First-principles data

B2 Ca1 O6 Si1 [R3̄, no. 148], boron-on-silicon antisite defect by r2SCAN with HSE06 band edges (remark: further charges may be stable) -> PL FWHM (300 K, electron capture, initial charge 0) 0.75 eV
Li₂SeO₄·H₂O(001) surface [P2₁, no. 4], H-terminated, with O beneath by r2SCAN meta-GGA -> surface formation energy 0.30 J/m2
Ag2F5 [P-1], (001) surface, ending in F over F and F and, on the other side, ending in F over F and 2 Ag by r2SCAN meta-GGA -> averaged surface energy E_surf 0.52 J/m2, average of the principal surface stresses (mean of both faces, tension positive) 0.6 N/m
CoSbS3 [Pnma], self-trapped hole by r2SCAN meta-GGA (remark: no self-trapped carrier was found) -> self-trapping energy E_ST 0.00 eV
Cu2 Y1 [Imma, no. 74], dilute Si solute by r2SCAN meta-GGA (remark: it replaces Cu) -> enthalpy of solution at saturation 0.28 eV, change in volume on solute incorporation 0.2 Å³ per solute atom
N1 Ta1 Ti3(110) surface [Pm3̄m, no. 221], terminated by a half layer of Ti, with TiTaN beneath by r2SCAN meta-GGA -> surface relaxation Δz of the outer Ti atoms (relative to the slab center, outward positive) -0.33 Å
Ga1 In1 O4 Zn1 [P2/m, no. 10], Taᵢ migration, ordered crystalline, q=+5 by r2SCAN meta-GGA (remark: The r2SCAN search in the smaller supercell gave a path whose top lies 0.4 eV above this path's highest saddle in that same cell; In r2SCAN a form with the displaced host atom further from the guest, or the host further rearranged, lies up to 1.2 eV below the lowest compact form) -> E_m along [0 1 0] 1.65 eV, diffusion barrier in the (0 0 1) plane (upper limit) 1.93 eV, 3D migration energy E_m (upper bound) 2.74 eV
B0.875Al0.125N [P63/mmc], random alloy by r2SCAN+rVV10 (remark: The cell didn't keep the structure that is given, since its atoms moved up to 1.1 Å from their sites, so its values are those of a distorted form) -> average B–N bond length 1.46 Å, average Al–N bond length 1.78 Å
Ir2 Tm1(100) surface [Fd3̄m, no. 227], terminated by a half layer of Ir, with Tm beneath by r2SCAN meta-GGA -> work function 4.11 eV
In2 N1 Ti6(100) surface [P4/mmm, no. 123], Ti₂In₂-terminated, with Ti₄N beneath by r2SCAN meta-GGA -> work function 4.06 eV
Cu3 Ta1 Te4 [P4̄3m, no. 215], antimony dopant on a tellurium site, at the chemical potential limit most favorable to the defect by r2SCAN+rVV10 with HSE06 band edges -> defect formation energy with E_F halfway between the VBM and CBM 0.82 eV
As2 K1 O8 Pa1 [P3̄m1, no. 164] by r2SCAN meta-GGA -> As–O nearest-neighbor distance 1.62 Å, Pa–O nearest-neighbor distance 2.15 Å, K–O nearest-neighbor distance 2.97 Å
O2 Sn1 V1 [R3̄m, no. 166] by r2SCAN meta-GGA -> magnetic moment per atom 0.00 μB per atom
Zr3Al3C5 [P63/mmc], dilute O solute on C's site by r2SCAN meta-GGA (remark: with a chemical potential of -0.48 eV for the replaced atom) -> heat of solution ΔH_sol from the pure element -4.20 eV
Ca1 Mn2 P2(001) surface [I4/mmm, no. 139], terminated by a half layer of Ca, with P beneath, from the bulk band edges by r2SCAN meta-GGA -> ionization energy 1.92 eV
Ag1 F12 Sb2 [P1̄, no. 2] by r2SCAN+rVV10 -> E_exf 17.0 meV/Å^2, per-atom exfoliation energy 28 meV/atom, ionization potential (IP) of the isolated layer 10.33 eV